{"formula": "SrCaAuAg", "sg": "Amm2, no. 38", "xc": "PET-OMAD-S (machine-learned potential)", "remark": "without LO-TO splitting", "maximum zone-center phonon frequency (no LO-TO splitting) [cm^-1]": 162}
{"formula": "Au3Cu5", "sg": "Cmmm, no. 65", "case": "P = 3 GPa", "xc": "EAM (force field)", "remark": "without LO-TO splitting", "maximum zone-center phonon frequency (no LO-TO splitting) [cm^-1]": 221}
{"formula": "Y2CoPtC", "sg": "P4/mmm, no. 123", "xc": "PET-OMat-S (machine-learned potential)", "remark": "without LO-TO splitting", "maximum zone-center phonon frequency (no LO-TO splitting) [cm^-1]": 826}
{"formula": "Ag2CuSiSSe3", "sg": "Cm, no. 8", "case": "in the unit cell of Ag2CdSiSSe3", "xc": "PBEsol", "remark": "without LO-TO splitting", "maximum zone-center phonon frequency (no LO-TO splitting) [cm^-1]": 405}
{"formula": "La3GaO6", "sg": "Cmc21", "case": "at 12 GPa", "xc": "PBEsol", "remark": "without LO-TO splitting", "maximum zone-center phonon frequency (no LO-TO splitting) [cm^-1]": 667}
{"formula": "bismuth oxyselenide", "sg": "I4/mmm, no. 139", "case": "biaxially strained by -1.5% in the (110) plane", "xc": "r2SCAN", "remark": "without LO-TO splitting", "maximum zone-center phonon frequency (no LO-TO splitting) [cm^-1]": 459}
{"formula": "Ga7N2P2As3", "sg": "R3m, no. 160", "xc": "r2SCAN", "remark": "without LO-TO splitting", "maximum zone-center phonon frequency (no LO-TO splitting) [cm^-1]": 596}
{"formula": "MgCd4S5", "sg": "R3m", "case": "-2.4% biaxial strain in the (11-20) plane", "xc": "r2SCAN", "remark": "without LO-TO splitting", "maximum zone-center phonon frequency (no LO-TO splitting) [cm^-1]": 382}